triclinic Pb₂Sn₄Zn₂SeS₇ (space group #1) / PBEsol / theoretical density: 5.668 g/cm3 / average nearest-neighbour interatomic distance: 2.495 angstrom / lattice parameter a: 7.673 angstrom / lattice parameter b: 7.674 angstrom / c: 7.832 angstrom / average distance from S to the nearest atom: 2.392 angstrom